MnAg₂TeO₆ (P2₁/c) by PBE => ρ 7.10 g/cm^3, cohesive energy 3.73 eV/atom
SnSrBaO₄ (I4mm) by r2SCAN => ρ 6.18 g/cm^3, energy above the convex hull of competing phases 15 meV atom⁻¹, cohesive energy 5.25 eV/atom
NiYSi₂ (Cmcm) by PBEsol => ρ 5.34 g/cm^3, DOS(EF) 0.38 per eV per atom
GaAuO₂ (I4₁/a) by r²SCAN+rVV10 => ρ 9.02 g/cm^3, energy above the convex hull of competing phases 320 meV atom⁻¹, cohesive energy 4.19 eV/atom
B₂O₂S (I4₁) by PBE => ρ 0.79 g/cm^3, energy above the convex hull of competing phases 62 meV atom⁻¹, cohesive energy 6.03 eV/atom
half-Heusler BiNiY by PBE => ρ 8.65 g/cm^3, cohesive energy 4.52 eV/atom
Zr₃N₃I₂Cl₂ (P1) by r²SCAN+rVV10 => ρ 4.64 g/cm^3, cohesive energy 5.57 eV/atom
Zn₂Ca₂SiN₄ (C2/m) by r2SCAN => ρ 4.34 g/cm^3, energy above the convex hull of competing phases 188 meV atom⁻¹, cohesive energy 4.19 eV/atom
Cu2TiTe2 (P-3m1) by PBE => ρ 6.75 g/cm^3, energy above the convex hull of competing phases 349 meV atom⁻¹, cohesive energy 3.50 eV/atom, DOS(EF) 0.80 per eV per atom
Na3GeO3 (R-3) by r2SCAN => ρ 3.09 g/cm^3, energy above the convex hull of competing phases 40 meV atom⁻¹, cohesive energy 4.00 eV/atom
InOCl (Pmmn) by r2SCAN => ρ 4.53 g/cm^3, energy above the convex hull of competing phases -11 meV atom⁻¹, cohesive energy 3.84 eV/atom [experiment: density 4.64 g/cm³]
Ga₂Eu (P6/mmm) by r2SCAN => ρ 6.79 g/cm^3, energy above the convex hull of competing phases -34 meV atom⁻¹, cohesive energy 3.26 eV/atom, DOS(EF) 0.95 per eV per atom
CuNdBaS₃ (Cmcm) by PBE => ρ 4.95 g/cm^3, energy above the convex hull of competing phases -66 meV atom⁻¹
Pt₄Sc₃Si₄ (Immm) by r2SCAN => ρ 9.20 g/cm^3, energy above the convex hull of competing phases 85 meV atom⁻¹, cohesive energy 5.95 eV/atom, DOS(EF) 0.38 per eV per atom
CoC₄N₃ (R-3c) by r²SCAN+rVV10 => ρ 2.93 g/cm^3, energy above the convex hull of competing phases 576 meV atom⁻¹, cohesive energy 5.72 eV/atom
VFeCs₂O₅ (P2₁) by r2SCAN => ρ 3.99 g/cm^3, energy above the convex hull of competing phases 15 meV atom⁻¹, cohesive energy 5.01 eV/atom